Simulation summary

gas-phase ion-pair process e⁻ + Al(NH2)3 → Al(NH2)2⁺ + NH2⁻ + e⁻
functional: PBE0-D3(BJ)//ωB97X-D3(BJ)
remark: not checked against measurements
thermochemical threshold at 0 K: 10.55 eV

the gas-phase dissociative ionization e⁻ + RhMeF2 → RhMeF + F⁺ + 2 e⁻
functional: PBE0-D3(BJ)//ωB97X-D3(BJ)
remark: not checked against measurements
thermochemical threshold at 0 K: 21.45 eV

gas-phase DEA reaction TiH2Cl + e⁻ → TiHCl + H⁻
functional: r²SCAN-D4//ωB97X-D3(BJ)
remark: not checked against measurements
thermochemical threshold at 0 K: 1.86 eV

process Si2Cl6(g) + e⁻ → Si(SiCl3)Cl2(g) + Cl⁺(g) + 2e⁻
functional: CCSD(T)//ωB97X-D3(BJ)
remark: not checked against measurements
thermochemical threshold at 0 K: 17.51 eV